Calculated properties

Crystal & Symmetry & Case & Method & CBM effective mass [m_e] \\
\hline
Li$_2$GeS$_3$ & No. 44 & - & DFT (PBEsol) & 0.42 \\
Mg$_2$Ga$_2$S$_2$Se$_3$ & No. 164 & two-dimensional (2D) nanosheet, 1 monolayer & r2SCAN+D3(BJ) & 0.16 \\